When the TiPd12 (321) surface (Im-3) is calculated with r2SCAN, the electron work function is 4.8 eV.
We ran r2SCAN on the Ac4Mg7Ge6 (20-1) surface (C2/m) and found that its electron work function is 2.8 eV.
We ran r2SCAN+rVV10 on the Zr3Te2 (001) surface (I4/mmm) and found that its electron work function is 4.2 eV.
When the Zr5PdGe2 (100) surface (Cmcm) is calculated with r2SCAN, the electron work function is 4.5 eV.
We ran r2SCAN+rVV10 on the NiRuTe4 (010) surface (P2_1/c) and found that its electron work function is 4.6 eV.
When the L11 NiCu (02-21) surface (R-3m) is calculated with r2SCAN, the electron work function is 4.7 eV.
We ran r2SCAN on the (0001) surface of NaTiW3Si8N16 (P-6m2) and found that its electron work function is 1.7 eV.
We ran r2SCAN on the Fe2NiPt2Al (111) surface (P2/m) and found that its electron work function is 4.8 eV.
We ran r2SCAN on the CsSc4SnO2Te2 (0001) surface (P-3m1) and found that its electron work function is 2.3 eV.
When the Zr3AlO (010) surface (Cmcm) is calculated with r2SCAN, the electron work function is 3.4 eV.
When the TiCuGe (114) surface (I4/mmm) is calculated with r2SCAN, the electron work function is 4.1 eV.
We ran r2SCAN on the NaY2S3 (0001) surface (P6_3/mmc) and found that its electron work function is 1.1 eV.
We ran PBEsol on the Y2AlSi (10-1) surface (P2_1/m) and found that its electron work function is 2.8 eV.
We ran r2SCAN on the Nb2N3 (100) surface (Pnma) and found that its electron work function is 5.4 eV.
When the Mo2PtN (10-10) surface (P6_3/mmc) is calculated with r2SCAN, the electron work function is 4.7 eV.
We ran r2SCAN on the (0001) surface of Co5Ga4As2 (R-3m) and found that its electron work function is 4.9 eV.
When the (001) surface of CoPt (Cmcm) is calculated with r2SCAN, the electron work function is 4.9 eV.
We ran r2SCAN on the (310) surface of Sc2InGa2 (P4/mbm) and found that its electron work function is 4.0 eV.
When the Y3Ni2 (10-1) surface (C2/m) is calculated with r2SCAN, the electron work function is 2.7 eV.
We ran r2SCAN+rVV10 on the LaOs2B2 (11-22) surface (P6_222) and found that its electron work function is 4.0 eV.
When the Sc6HfZr2N6 (2-1-11) surface (P-31m) is calculated with r2SCAN+rVV10, the electron work function is 3.0 eV.
We ran r2SCAN on the CaCu2Sn (311) surface (Fm-3m) and found that its electron work function is 3.1 eV.
When the Y2Pd5Si2 (001) surface (P4/mmm) is calculated with r2SCAN, the electron work function is 3.0 eV.
When the Pt2Te3 (0001) surface (R-3m) is calculated with r2SCAN+D4, the electron work function is 4.6 eV.
We ran r2SCAN on the (331) surface of Rh2InGa (Fm-3m) and found that its electron work function is 4.6 eV.
When the SrIrSi4 (201) surface (Pmma) is calculated with PBEsol, the electron work function is 3.2 eV.
When the TaIr2 (001) surface (Pnma) is calculated with r2SCAN, the electron work function is 4.0 eV.
We ran r2SCAN on the (001) surface of MnFe4Ga (P-1) and found that its electron work function is 3.8 eV.
When the (113) surface of CsLa4InTe4 (P2/m) is calculated with r2SCAN+rVV10, the electron work function is 3.2 eV.
We ran r2SCAN on the (20-1) surface of W2O5 (C2/c) and found that its electron work function is 5.6 eV.
We ran r2SCAN on the Pt2AuAl (201) surface (P4/mbm) and found that its electron work function is 5.3 eV.
When the RhPdAuIn2 (110) surface (Cmmm) is calculated with r2SCAN, the electron work function is 4.4 eV.